Simulation summary

## clean Mo(110) surface, surface Mo atom (bonded to H and 10 Mo; level with the adsorbate-free surface's top heavy atom; one of 2 alike) beside the adsorbed product of the step Me* → CH2* + H* (earlier: Me is adsorbed alone), adsorbate coverage of 0.89 per nm²
r2SCAN ΔSCF on r2SCAN+rVV10 geometries results
remark: the product may have lower forms
BE(Mo 3d5/2) relative to the Fermi edge with single-line experimental calibration: 227.74 eV
ΔBE(Mo 3d5/2) vs. the substrate peak: -0.15 eV
initial-state term of ΔEB(Mo 3d5/2) relative to the substrate line: -0.06 eV
final-state contribution to the Mo 3d5/2 core-level shift relative to the substrate peak: -0.09 eV